Calculated properties

Crystal & Symmetry & System & experiment & Theory & Remark & Calculated band gap [eV] \\
\hline
Ta3W2V & No. 123 & - & - & HSE & - & 0.00 \\
Bi2Te3-type In2Te3 & R-3m & -1.2% uniaxial strain along [0001] & unstrained In2Te3 (high-temperature, sphalerite, F-43m): band gap 1.04 eV (298 K) & rVV10 & - & 0.00 \\
Co4Al2InGe & Pmmm & - & - & HSEsol & - & 0.00 \\
silver hexafluorotitanate & No. 162 & - & - & r²SCANh & - & 3.91 \\
VPb2I6 & No. 12 & in the VSn2I6 lattice & - & r²SCAN & - & 1.84 \\
Sr3GeO & No. 74 & - & - & r²SCAN & - & 0.45 \\
Nb2Ti3Ir & No. 166 & in the Zr2Ti3Ir lattice & - & GGA-PBEsol & - & 0.00 \\
RbGaGeBrCl5 & P1 & - & - & HSE & - & 3.81 \\
SrPb4 & No. 139 & - & - & GGA-PBEsol & - & 0.00 \\
wurtzite cadmium(II) sulfide & - & at 1.5 GPa & CdS (P63mc) at ambient pressure: band gap 2.4 eV (295 K) & WC & - & 1.04 \\
SnSi3 & No. 115 & at 2 GPa & - & GGA-PBEsol & doubtful: the gap is so narrow that the bands may be crossed or inverted & 0.04 \\
Mg3Y3PdSi2 & No. 189 & - & - & optB88-vdW & - & 0.00 \\
ZrVSe2Te2 & No. 10 & - & - & rVV10 & - & 0.00 \\
ZrPbPtS6 & P3m1 & - & - & DD-RSH-CAM & - & 0.86 \\
PbN3Cl & No. 11 & +0.8% strain applied along the [001] axis & - & HSE & - & 3.84 \\
SrZrSi2O7 & C2 & - & - & MS2 & - & 5.05 \\
BaRuP & No. 129 & - & - & GGA-PBEsol & - & 0.00 \\
LaYGa2Si2 & No. 164 & - & - & HSEsol & - & 0.00 \\
Hf5TiMo2Ga4 & No. 8 & - & - & optB88-vdW & - & 0.00 \\
HfSSe & No. 11 & - & - & HSE & - & 1.43 \\
AgSn2Sb & No. 166 & - & - & HSE & - & 0.00 \\
Ta5NbC2N4 & No. 38 & - & - & HSE & - & 0.00 \\
Ca2Au2PSb & No. 156 & - & - & WC & - & 0.00 \\
NaLi3Zr2Se6 & C2 & - & - & GW (G0W0@r²SCAN) & - & 2.14 \\
MgZrPdGa & No. 216 & - & - & HSE & - & 0.00 \\
Ge2STe & Cm & - & - & HSE & - & 0.80 \\
Al4SnSiSe2 & No. 82 & - & - & B3LYP & - & 2.08 \\
CsRb3H4Po4 & No. 44 & - & - & vdW-DF-cx & - & 0.00 \\
MgAl2Se4 spinel & - & - & - & r²SCAN & - & 2.20 \\
KDyTe2 & No. 166 & - & - & HSE & doubtful: the run may have ended in a false, metastable or unconverged electronic or spin state & 0.00 \\
aluminium phosphide & No. 136 & +1.5% strain applied along the [001] axis & unstrained AlP (F-43m): band gap 2.45 eV (300 K, indirect) & HSEsol & - & 2.24 \\
Hf2CS & R-3m & - & - & HSEsol & - & 0.00 \\